Simulation summary

Task: estimate the PBEsol+D3(BJ) result for Mg2O6SiSn [R3] (remark: doubtful: it includes the strain energy of another functional's geometry).
Answer: energy of mixing from MgSiO3 and MgSnO3 in the R-3 structure 27.35 meV/atom